Q: What does hybrid DFT (HSE06) give for Be on Ga's site next to Be on Ga's site in β-Ga2O3 (C2/m) (charge -1, spin 1/2, on the Ga site with 4 O at a mean 1.84 Å and the Ga site with 4 O at a mean 1.84 Å, about Cs symmetry, nucleus: Be with 4 O at 1.64 to 1.81 Å, part of the defect, 1.81 Å from the atom with the most spin, mean of 2 alike)?
A: The principal ⁹Be hyperfine value (smallest in size) is 0.70 MHz, the principal ⁹Be hyperfine value (middle in size) is 4.16 MHz and the principal ⁹Be hyperfine value (largest in size) is 4.57 MHz.